Calculated properties

Nb$_6$V$_4$CrFe [C2/m, #12] was studied in vdW-DF2, where its calculated band gap equals 0.00 eV.
MgHg$_4$Te$_5$ [R3m, #160] was studied in HSE06, where its calculated band gap equals 0.29 eV.
Within LDA, monoclinic GaY$_4$PS$_2$ [P2/m] is found to have a calculated band gap of 0.00 eV.
YMgLa$_2$ [Fm$\bar{3}$m, #225] (fixed CaMgLa$_2$ cell) was studied in BLYP, where its calculated band gap equals 0.00 eV.